r2SCAN with semicore states gives an O atom (bonded to 3 Ga at 1.87 to 2.02 Å) in amorphous Ga2O3 (defect-free, quenched sample 1) (remark: such values missed their lab check; a learned potential made the glass) a nuclear quadrupole coupling constant C_Q of ¹⁷O of 4.35 MHz. DD-r2SCAN predicts that Cu on Ge's site in diamond-cubic Ge in Fd-3m (in its lowest form at each charge) has an Ω_rel for q = -2 with EF at the valence-band maximum of -1.9 Å^3, a V_rel (q = -2, EF = CBM) of -17.4 Å^3, a biaxial strain coefficient of the defect formation energy ((001) plane, tensile positive), lowest value over all orientations, charge state -2, Fermi energy at the valence-band edge of -52 meV/%, a largest (most positive) strain derivative of the formation energy among defect orientations, (001) biaxial tension, charge state -2, Fermi level at the valence band maximum of 44 meV/%, a strain derivative of the defect formation energy for uniaxial stress along [110] (tensile strain positive), charge state -2, EF at the VBM, minimum over defect orientations of -26 meV/% and an upper limit over orientations of the formation energy vs. tensile strain slope, uniaxial stress along [110], charge -2, Fermi energy at the valence band edge of 21 meV/%. rev-vdW-DF2 predicts that an interstitial oxygen impurity just beneath the (100) face of copper (O in its lowest-energy position at 2.15–4.3 Å depth, 1.7 atoms nm⁻²) (remark: this method missed its lab check on pure metals) has an E_abs (O reference: H2O(g) − H2(g), exothermic if < 0) of 2.30 eV and an energy referenced to oxygen adsorbed on the surface of 2.04 eV. r2SCAN+rVV10 gives the band of the Ru-O stretch of O bonded to Mo and Ru (one mode per cell) at the reacting site after the step MoOCl4 → MoOCl3* + Cl* on bare Ru(0001) (1.0 nm² cell) (remark: the product may have lower forms) an average bond length for the stretching mode of 2.069 Å, a Cartesian IFC between the bonded atoms in the bond direction of 6.7 eV/Å² and a proportion of the band due to the named motion of 76 %. rev-vdW-DF2 predicts that decomposition of adsorbed MoO(C6H6) to adsorbed MoO and adsorbed C6H6 on the Mo(321) surface (remark: this method puts whole depositions too far uphill) has a reaction energy E_rxn, non-interacting separate adsorbates of 0.19 eV. r2SCAN-D4//ωB97X-D3(BJ) predicts that the gas-phase dissociative electron attachment e⁻ + La(OMe) → La + OCH3⁻ (remark: not checked against measurements; an atom's spin-orbit lowering may be too small) has a thermodynamic threshold energy at 0 K of 3.27 eV. LAK on r2SCAN geometries predicts that a Zn atom (bonded to 4 O; to 5 O without the defect; 2.38 Å from the defect) at interstitial H (charge +1; as a hydroxyl; nearest metals Zn at 2.4 Å, In at 2.5 Å, Zn at 2.6 Å, In at 2.7 Å and Zn at 2.7 Å) in a-In-Zn-O (cation ratio In:Zn = 1:1) (remark: such values missed their lab check; a learned potential made the glass; includes a lasting rearrangement of the glass) has a ⁶⁷Zn quadrupole coupling constant (C_Q) of 12.2 MHz. PBE0-D3(BJ) gives the gas-phase reaction SiH2Cl2 → SiCl2 + H2 a ΔH_rxn at 298 K of 154.7 kJ mol⁻¹ and a reaction entropy ΔSr (298 K, 1 bar) of 125 J/(mol K). ωB97M-V//PBE0-D3(BJ) gives the gas-phase reaction CH3CHCCCH2 → CH3CCCCH + H2 (remark: not checked against measurements) a ΔrH(298 K) of 135.1 kJ mol⁻¹. LDA + Kubo-Greenwood on PBEsol geometries predicts that randomly placed Al atoms on Zr sites in ZrN in Fm-3m (2.9 per 100 lattice sites, or 6% of the Zr sites, atoms at rest, averaged over directions) (remark: not checked against measurements) has a ρ0 of 12.3 μΩ·cm and a ratio of residual resistivity ρ0 to defect content of 4.3 μΩ cm per % of sites. ωB97X-D3(BJ) predicts that the reactant complex of the gas-phase reaction MoCl5 + SiH3OSiOSiH3 → Mo(SiCl(OSiH3)2)Cl4 (doublet; second reactant: a molecular model of a twofold Si, which is a silylene; surface modeled: silica) has an entropy change from the isolated reactants at 298 K and 1 bar of -201.3 J/(mol K), a length of the additional Mo-O bond between the two reactants of 2.13 Å, a Mayer bond order of the additional Mo–O bond between the two reactants of 0.35, a Σq_Hirshfeld (atoms of reactant 1) of 0.06 e and a net spin population (α − β) on the first reactant moiety of 0.97. HISS predicts that amorphous indium gallium zinc oxide (In:Ga:Zn = 4:2:3 in atomic ratio) with interstitial fluorine (averaged over sites, Fermi level at EC, chemical potential from ½F2) (remark: a learned potential made the glass; not checked against measurements) has a formation energy at charge -1 of -3.76 eV. r2SCAN gives an O atom (bonded to 2 In and 2 Zn; 3.86 Å from the defect) at an O vacancy holding one H (charge -1; as H on metal; the missing O was bonded to 1 In, 1 Ga and 1 Zn; nearest metals Ga at 1.6 Å, In at 2.2 Å, Zn at 2.9 Å, In at 3.3 Å and In at 3.5 Å) in amorphous mixed oxide of indium, gallium and zinc in the atomic proportions 5:1:6 (remark: not checked against measurements; a learned potential made the glass; it may ionize in a larger cell; metals trap two of the electrons, and in HSE06 such forms are almost never as stable as charge +1; without the cell's charged background, about 0.2 eV higher per unit of positive charge; with the core hole its sign may differ) an initial-state O 1s core-level binding energy shift relative to the O average in the defect-free film of -0.23 eV and a defect-induced initial-state shift in the O 1s binding energy of the same atom of -0.05 eV. PBEsol ΔSCF on r2SCAN geometries predicts that Y replacing Si in zinc-blende SiGe (an ordered alloy, charge +1, atom: Ge with 4 Si at 2.39 to 2.43 Å, 3.8 Å from the defect) (remark: such values missed their lab check; one k-point can split like atoms by about 0.3 eV) has a Ge 2p BE shift vs. pristine crystal of 0.40 eV. HISS gives N on O's site in amorphous In-Ga oxide (In:Ga = 2:1) (at an O site originally bonded to Ga at 1.92 Å, Ga at 1.94 Å, In at 2.06 Å) (remark: a learned potential made the glass; not checked against measurements, and a related check on crystals missed; one site in one model) a ΔE_rxn of O vacancy filling (½N2 reference, charge 0 → -1, EF = EC, negative when favored) of 0.75 eV and a ΔE_rxn of O vacancy filling (½N2 reference, charge +2 → -1, EF = EC, negative when favored) of 0.92 eV. r2SCAN predicts that a free-standing 0.62 nm thick (111) film of NiSi2 in Fm-3m (6 atomic layers, both faces Si-terminated and cut 0.78 Å above the next Ni layer, 300 K, current along [1-21]) (remark: not checked against measurements; a slightly lower magnetic state may exist) has a G_ball/W (ΔEF = -0.2 eV) of 3.59 G₀/nm, a G_ball/W (ΔEF = -0.1 eV) of 3.56 G₀/nm, a G_ball/W (ΔEF = +0.1 eV) of 5.53 G₀/nm and a G_ball/W (ΔEF = +0.2 eV) of 5.41 G₀/nm. transition-state theory on r2SCAN+rVV10 predicts that the reaction [C2H3O2]* + HfCpCl3 → Cl* + [C2H3O2]Hf(C5H5)Cl2* (HfCpCl3 = trichloro(cyclopentadienyl)hafnium) at a full inhibitor layer of acetic acid (bound by AcOH → C2H3O2* + ½ H2; 7.4 per nm²), less one molecule per cell, on pristine W(110) (1.48 nm² supercell, gas pressure 10 Pa) (remark: not checked against measurements; an unconfirmed saddle; with estimated vibrations) has an Ea(from adsorbed state, 250 °C) in the Arrhenius rate law of 2.19 eV, a log₁₀ of the Arrhenius prefactor for the surface reaction starting from the adsorbed state, in s⁻¹, at 250 °C of 12.2, a log10 of the first-order rate constant for reaction of the adsorbed species, in s⁻¹, at 250 °C of -8.8 and a log10(r_fwd / s⁻¹) per site at 250 °C, reverse reaction neglected of -19.5. HISS gives an O vacancy next to 2 substitutional N on 2 neighboring O sites, near the interface of amorphous HfO2 on amorphous In3GaZn2O8 (0.5 Å into the a-In3GaZn2O8 from interface 1) (remark: one site in one model; a metastable level in HSE06; the glass itself may hold the carrier; a nearby site is lower; a lower state of another sort isn't counted; the defect moves or rebonds away from this site; includes a wider rearrangement of the stack; the same calculation in HSE06 missed its lab check) a +2/+1 CTL referenced to the VBM of amorphous In3GaZn2O8 of 2.28 eV. scalar-relativistic ωB97M-V predicts that a pair of neutral Cd and Sb atoms in vacuum (lowest-energy electronic solution found, vs. two non-interacting atoms) (remark: not checked against measurements) has a pair interaction energy at an interatomic distance of 2.4 Å of 0.570 eV, a pair interaction energy at an interatomic distance of 2.6 Å of 0.050 eV and a pair interaction energy at an interatomic distance of 2.8 Å of -0.150 eV. PW6B95-D3(BJ)//ωB97X-D3(BJ) gives the Al(CH3)3···Si(OH)2(OSiH3)2 reactant complex leading to Al(OSi(OH)(OSiH3)2)(CH3)2 and CH4 in the gas phase (singlet; second reactant: a molecular model of a geminal silanol; surface modeled: silica) (remark: not checked against measurements) an enthalpy change from the free reactants at 298 K of -79.6 kJ mol⁻¹. r2SCAN+rVV10 + transition-state theory with a kT/h prefactor gives an N dangling bond (backed by two Si and one Ga) near the interface of Si3N4 on the polar faces of Al0.25Ga0.75N (1.1 Å into the amorphous Si3N4 from interface 1, the metal face, (0001), of Al0.25Ga0.75N against Si3N4, total charge 0, reaction: N• + H2 → N-H + H) (remark: one path at one site in one model; the released atom ends up bonded, not free; more than one step, with one saddle converged; not checked against measurements) a log10 of the ZPE-corrected forward rate constant in s⁻¹ at 125 °C of 10.9, a log10 of the ZPE-corrected forward rate constant in s⁻¹ at 400 °C of 11.9, a log10 of the backward rate constant in s⁻¹, including ZPE correction, at 125 °C of -10.7 and a log10 of the backward rate constant in s⁻¹, including ZPE correction, at 400 °C of -0.8. rev-vdW-DF2 predicts that the band of the symmetric C-H stretch of CH3 bonded to N (4 modes per cell) at the reacting site after the step O-H* + SiMe2(NMe2)2 → O-SiMe(NMe2)2* + CH4 on alpha-cristobalite SiO2 (101) surface carrying 4.9 × 10¹⁴ single silanols/cm² (1.6 nm² per periodic cell) (remark: such values missed their lab check in r2SCAN+rVV10; the product may have lower forms) has a harmonic vibrational frequency (intensity-weighted average) of 2876 cm^-1. ωB97M-V//ωB97X-D3(BJ) gives the gas-phase dissociation IrCp(py)⁺ (rearranged) → Ir(py) + Cp⁺ (py: pyridine) (remark: not checked against measurements) a reaction energy for dissociation at 0 K of 6.72 eV. binary-encounter-Bethe (BEB) theory on Hartree-Fock orbitals with an ωB97M-V threshold gives gaseous Ru(CO)5 (name: pentacarbonylruthenium) (remark: not checked against measurements; Hartree-Fock's electronic state may differ from DFT's) a total ionization cross section at an incident electron energy of 10 eV of 0.454 Å², a total ionization cross section at an incident electron energy of 12 eV of 1.03 Å², a total ionization cross section at an incident electron energy of 15 eV of 2.08 Å², a total ionization cross section at an incident electron energy of 20 eV of 4.22 Å², a total ionization cross section at an incident electron energy of 30 eV of 9.57 Å² and a total ionization cross section at an incident electron energy of 50 eV of 14.9 Å².